First-principles data

Calculations on a H–S defect pair (H_i–S_O) in alpha-quartz silicon(IV) oxide [P3221] (charge +1, atom: Si with 3 O at 1.59 to 1.60 Å and 1 S at 2.19 Å, 2.2 Å from the defect) with DFT (r2SCAN) yield a ground-state Bader charge of Si of 3.13 e and a change in Si Bader charge relative to the perfect crystal of -0.10 e. Calculations on a surface Si atom (bonded to 4 Si; 2.7 Å below the surface's top heavy atom; one of 8 alike) of (2×1)-reconstructed Si(100) surface with each dimer atom capped by one F with r2SCAN on r2SCAN+rVV10 geometries yield a ground-state Bader charge of Si of -0.05 e and a Bader charge on Si in the core-hole state, including the charge of the hole of -1.51 e.